Computed values

According to LDA, KSrIrH6 (F-43m) has a Poisson's ratio (Hill average) of 0.271, a longitudinal speed of sound in a polycrystal of 3.779 km/s, a transverse speed of sound in a polycrystal of 2.120 km/s and an elastic Debye temperature of 305.7 K.
According to HSEsol, NbAgNi4 (F-43m) has a Poisson's ratio (Hill average) of 0.324, a longitudinal speed of sound in a polycrystal of 5.934 km/s, a transverse speed of sound in a polycrystal of 3.030 km/s and an elastic Debye temperature of 441.1 K.